Computed values

r2SCAN run on Sc5 Si1 Te5 (C2/m) finished: net magnetic moment μ = 0.00 Bohr magnetons per atom
r2SCAN+U run on Ca2 O4 V1 (P2_1/c), element: O finished: surface V_O formation energy = 4.79 eV
HSE06+D3 run on Ga1 In7 S48 Sb24 (Cm) finished: theoretical E_gap = 1.99 eV
RPBE run on Li3Ag3Sn (P63/m) (remark: −0.17 eV and +0.09 eV on other faces) finished: H adsorption energy (RPBE) = -0.16 eV
TASK run on Ba1 Ca2 O3 (P-3m1) finished: theoretical E_gap = 3.84 eV
r2SCAN+U run on Cr1 O6 Sb1 Sn1 (P4_2nm) finished: net magnetic moment μ = 0.00 Bohr magnetons per atom
r2SCAN run on manganese dioxide (MnO2) (Fd-3m) finished: theoretical density = 4.49 g cm⁻³, decomposition energy ΔE_d (compound minus competing phases) = 84 meV per atom, crystal binding energy relative to isolated atoms = 4.89 eV/atom [lab value: MnO2 (phase not stated): density 5026 kg/m³ (298 K), cohesive energy 1299.1 kJ/mol (enthalpy of atomisation at 298 K)]
r2SCAN+U run on double perovskite Ca2FeWO6 finished: net magnetic moment μ = 0.00 Bohr magnetons per atom
r2SCAN run on Au1 Cu1 Zr1 (I4mm), (112) slab finished: specific surface energy = 1.71 J m⁻²
r2SCAN run on Nb1 Np1 O4 (C2/c) finished: ΔH_f = -3.27 eV/atom
r2SCAN run on Mg3 S4 Zn1 (Pmn2_1), neutral point defect Vac_S, sulfur-rich environment finished: defect formation energy = 4.38 eV
r2SCAN+rVV10 run on Ge1 O8 Zr3 (I-42m) finished: theoretical E_gap = 4.58 eV